Computed values

At the PET-MAD-S 1.6 (machine-learned potential) level, CdPbBi2 in P-4m2 (remark: doubtful: it relaxed to a cell whose proportions differ from the given one's by over 8%) shows an energy of formation of 0.07 eV/atom.
At the PET-OMat-S (machine-learned potential) level, HfSi2CGe2 in Imm2 shows an energy of formation of 0.13 eV/atom.
At the PBE level, Cr3GeC in Cmcm shows an energy of formation of -0.07 eV/atom.
At the r2SCAN level, BaHf3O6 in P4/mmm (remark: doubtful: it includes the strain energy of another functional's geometry) shows an energy of formation of -2.99 eV/atom.
At the LDA level, AlTaO4 in P-4m2 shows an energy of formation of -3.11 eV/atom.
At the PBEsol level, lanthanum yttrium oxide in P-3m1 shows an energy of formation of -3.56 eV/atom.
At the PW91 level, ordered Ga0.5Al0.5P0.5Sb0.5 in P3m1 (remark: doubtful: it includes the strain energy of another functional's geometry) shows an energy of formation of -0.30 eV/atom.
According to PET-OMat-S (machine-learned potential), LiAu6Cd in P4/mmm has an energy of formation of -0.26 eV/atom.
According to PET-OMat-S (machine-learned potential), Ni5AuZn6 in Pmmm has an energy of formation of -0.24 eV/atom.
According to PBE, Mg3CuS4 in P-6m2 (remark: doubtful) has an energy of formation of -0.96 eV/atom.
At the PET-OMAD-S (machine-learned potential) level, Sn5As3 in R3m shows an energy of formation of -0.03 eV/atom.
At the r2SCAN level, PdNi3GeSi3 in Pm (remark: doubtful: it includes the strain energy of another functional's geometry) shows an energy of formation of -0.41 eV/atom.
According to PET-OMat-S (machine-learned potential), barium trisulfide in P-421m has an energy of formation of -1.06 eV/atom.
At the PBEsol level, ordered Hf0.5Zr0.5NbN2 in Pmm2 shows an energy of formation of -1.61 eV/atom.
According to PBEsol, ordered Sn0.5Ge0.5O2 in P-421m has an energy of formation of -1.75 eV/atom.
At the AM05 level, Mn3Co2PtGe6 in Cmmm (remark: doubtful: it includes the strain energy of another functional's geometry) shows an energy of formation of -0.21 eV/atom.
According to MACE-MPA-0 (machine-learned potential), chalcopyrite CuBS2 has an energy of formation of -0.35 eV/atom.
According to PBEsol+D3(BJ), Al3AsP2 in P3m1 has an energy of formation of -0.45 eV/atom.
According to LAK, CaInGe in P-62m (remark: doubtful: it includes the strain energy of another functional's geometry) has an energy of formation of -0.40 eV/atom.
According to r2SCAN, CaFe2O4-type CaCo2O4 has an energy of formation of -1.94 eV/atom.
According to PET-MAD-S 1.6 (machine-learned potential), TaWMo2 in P2/m has an energy of formation of -0.07 eV/atom.
At the SevenNet-l3i5 (machine-learned potential) level, Ba4Co2P3Cl3 in C2/m shows an energy of formation of -1.28 eV/atom.
At the PBE level, iron palladium in R-3m shows an energy of formation of 0.02 eV/atom.
As measured, GeO2 (amorphous) has a formation enthalpy of -128.3 kcal/mol (298 K, glass). At the PBEsol level, germanium dioxide in I41/amd shows an energy of formation of -1.67 eV/atom.